Computed values

| Crystal | Symmetry | Case | Theory | Conduction-band effective mass [m0] |
|---|---|---|---|---|
| Bi2Te2Se | - | isolated sheet, +2.4% biaxial strain in its plane | DFT-PBE | 0.09 |
| Pb2BiTaO6 | Amm2 | - | DFT (LDA) | 0.50 |